Computed values

Formula	Space group	Theory	CBM effective mass [m_0]
NaY(CO3)F2	Pnma	r2SCAN meta-GGA	2.60
double perovskite Sr2CoNbO6	Fm-3m	r2SCAN+U	0.61
Ba2Ca2Sb2Se	I4/mmm	r2SCAN+rVV10	0.29
C17H18O4	Cc	r2SCAN+rVV10	2.80
Tl3MnIn3Br8	R-3m	r2SCAN+U+rVV10	0.30
C14H14N12O6Zn	P-1	r2SCAN+rVV10	48.00
C6H5N5	Cc	r2SCAN+rVV10	5.20
Tl2Re3S6	C2/c	r2SCAN meta-GGA	1.60
InNbF6	R-3m	r2SCAN meta-GGA	9.00
BaAg2SnSeS3	P1	r2SCAN+rVV10	0.30
antifluorite potassium hexabromorhenate(IV)	-	r2SCAN+rVV10	1.40
Rb2Al2O(BO3)2	P21/c	r2SCAN meta-GGA	0.51